First-principles data

r²SCAN+rVV10 run on a shorted capacitor of wurtzite Al0.67Sc0.33N (0001) between Ti-ended TiN(111) electrodes, 8 cation planes thick, ordered alloy with zigzag chains of the rarer cation, rock-salt TiN strained to fit the film, abrupt single-domain model, with W in place of the metal of the electrode's first plane at its top interface, at the bottom electrode (remark: this method missed its lab check; the electrode is strained by up to 5.6%; an electrode reconstructed; includes any change in the interface's bonding) finished: change in the electron barrier on polarization switching (pointing away from the electrode minus toward it) = -1.03 eV, effective screening length = -0.040 Å
HSE06 ΔSCF run on SiO2 on the (001) surface of Si0.75Ge0.25 constrained in plane to the silicon lattice, Si atom (bonded to 3 Si at 2.37 to 2.38 Å; 3.8 Å from the defect's centre; 1.7 Å into the Si0.75Ge0.25 from the interface) at a Si vacancy (charge 0; 2.0 Å into the Si0.75Ge0.25 from the interface) in a stack (remark: atoms' shifts narrowly missed their lab check; one small model of the interface; the alloy is an ordered stand-in; atoms move off their sites; the frozen core made Si's shifts 12% too large in test molecules) finished: core-level Si 2p binding-energy shift (relative to the mean line inside the Si0.75Ge0.25 without the defect) = -0.71 eV